Task: estimate the r²SCAN+SOC result for AlRhSe3 [Pnma].
Answer: valence spin splitting 0.00 meV, valence spin splitting coefficient α 0.00 eV Å, conduction spin splitting 0.00 meV and conduction spin splitting coefficient α 0.00 eV Å

Q: What does r²SCAN+SOC give for AuIn5Se8 [P-42m]?
A: The valence spin splitting is 8 meV, the valence spin splitting coefficient α is 0.14 eV Å, the conduction spin splitting is 3 meV and the conduction spin splitting coefficient α is 0.36 eV Å.

Q: What does r²SCAN+SOC give for LiLaCd<sub>2</sub>O<sub>4</sub> [Cmcm, No. 63]?
A: The valence spin splitting is 0.00 meV, the valence spin splitting coefficient α is 0.00 eV Å, the conduction spin splitting is 0.00 meV and the conduction spin splitting coefficient α is 0.00 eV Å.

Task: estimate the r²SCAN+SOC result for K<sub>5</sub>H<sub>3</sub>Cl<sub>2</sub> [C2/m, No. 12].
Answer: valence spin splitting 0.00 meV, valence spin splitting coefficient α 0.00 eV Å, conduction spin splitting 0.00 meV and conduction spin splitting coefficient α 0.00 eV Å